Calculated properties

Formula	Functional	Remark	Density (d) [g/cm^3]	Young's modulus [GPa]	avg. CN of cations	Average distance between bonded atoms [Å]	ΔE_form [eV atom⁻¹]
a-Al0.61Ba0.34Si0.05OxNy (N/(N+O) = 0.49)	r²SCAN+rVV10	a learned potential made the glass	4.136	84.533	4.916	2.304	-2.176